crystal, space group, method, average nearest-neighbor distance at the 3-coordinate As site [angstrom]
Sr2CaMgCu4As4, C2/m, r²SCAN, 2.419
FrK2AgAu2As2, C2/m, r²SCAN, 2.525